Computed values

(100) Cs5F4Cl surface (space group C2/m, monoclinic), 12.5 Å thin film
functional: DFT-HSE06
valence band maximum below the vacuum level: 5.4 eV

(100) Zn6S5Se surface (space group C2, monoclinic), 11.5 Å thin film
functional: DFT-r2SCAN
valence band maximum below the vacuum level: 6.2 eV

(010) Rb3Li2I5 surface (space group Immm, orthorhombic), 12.2 Å thin film
functional: HISS
valence band maximum below the vacuum level: 6.3 eV

KTlO2 (space group R-3m), (11-20) surface, 8.6 Å film
functional: mBEEF
valence band maximum below the vacuum level: 4.9 eV

PbSbO2I (space group Cmcm), (100) surface, 11.5 Å film
functional: revTPSS
valence band maximum below the vacuum level: 6.1 eV

ZrP2O6F2 (space group P-3m1, trigonal), two-dimensional (2D) nanosheet, 2-layer
functional: OFR2
valence band maximum below the vacuum level: 7.8 eV

(100) Zr2PtGe2 surface (space group P4/mbm, tetragonal), 6.5 Å thin film
functional: optB88-vdW
valence band maximum below the vacuum level: 3.9 eV

(100) In2GaP2Sb surface (space group I-4m2, tetragonal), 10.5 Å thin film
functional: DFT-r2SCAN
valence band maximum below the vacuum level: 4.7 eV

(100) MgZn2Te3 surface (space group I-4m2, tetragonal), 4.4 Å thin film
functional: WC
valence band maximum below the vacuum level: 5.6 eV

Ba4P2O (space group Cmce), (110) surface, 6.5 Å film
functional: DFT-PBEsol
valence band maximum below the vacuum level: 2.5 eV

CaCdI4 (space group C2/m, monoclinic), two-dimensional (2D) nanosheet, thickness 1 layer
functional: HSEsol
valence band maximum below the vacuum level: 7.3 eV

(010) LaO2 surface (space group C2/m, monoclinic), 10.2 Å thin film
functional: r2SCAN+rVV10+SOC
valence band maximum below the vacuum level: 3.8 eV

(11-20) Li3CuCl4 surface (space group R3m, rhombohedral), 7.6 Å thin film
functional: DFT-PBEsol
valence band maximum below the vacuum level: 5.2 eV

(010) Ga3Al3Sb2PAs3 surface (space group Cm, monoclinic), 6.1 Å thin film
functional: DFT-PBEsol
valence band maximum below the vacuum level: 5.2 eV

ilmenite-type ZnGeO3 (space group R-3), (10-11) surface, 8.2 Å film
functional: HSEsol
valence band maximum below the vacuum level: 8.3 eV

Rb2AuCuTe2, (100) film, about 8 Å thick (on the ordered crystal's own axes), with Tl for the outermost Rb
functional: DFT-r2SCAN
valence band maximum below the vacuum level: 4.6 eV

(11-20) CsYCdBr6 surface (space group P312, trigonal), 10.7 Å thin film
functional: DFT-PBEsol
valence band maximum below the vacuum level: 6.8 eV

(11-20) BaCo2F6 surface (space group P-31m, trigonal), 8.0 Å thin film
functional: DFT-PBEsol
valence band maximum below the vacuum level: 4.8 eV

SiSbSe3 (space group R-3, rhombohedral), two-dimensional (2D) nanosheet, 2-layer
functional: MVS
valence band maximum below the vacuum level: 5.5 eV

(100) Cs2PbCl2Br2 surface (space group I4/mmm, tetragonal), 5.6 Å thin film
functional: DFT-PBEsol
valence band maximum below the vacuum level: 5.5 eV

(11-20) Sr2SbBr surface (space group R-3m, rhombohedral), 11.9 Å thin film
functional: DFT-r2SCAN
valence band maximum below the vacuum level: 3.7 eV

(101) Sr3Ga2O6 surface (space group I4/mmm, tetragonal), 7.6 Å thin film
functional: vdW-DF2
valence band maximum below the vacuum level: 5.1 eV

(110) Ga2PAs surface (space group Pca21, orthorhombic), 9.6 Å thin film
functional: DFT-PBEsol
valence band maximum below the vacuum level: 4.8 eV

N2S3Cl2 (space group P21, monoclinic), two-dimensional (2D) nanosheet, 2-layer
functional: r2SCAN+D3(BJ)
remark: doubtful
valence band maximum below the vacuum level: 6.0 eV